DFT results

formula	case	theory	remark	quadrupole coupling C_Q of ¹⁷O [MHz]
amorphous InGaZnO4 of low density (4.75 g/cm³)	O atom (bonded to 3 In and 1 Zn; 3.71 Å from the defect) at an O vacancy holding one H (charge -1; as H on metal; the missing O was bonded to 1 In, 1 Ga and 1 Zn; nearest metals In at 2.0 Å, Zn at 2.0 Å, Ga at 2.0 Å, Ga at 3.0 Å and Zn at 3.7 Å)	HSE06 on r2SCAN geometries	such values missed their lab check; a learned potential made the glass; it may ionize in a larger cell; metals trap two of the electrons, and in HSE06 such forms are almost never as stable as charge +1	-2.64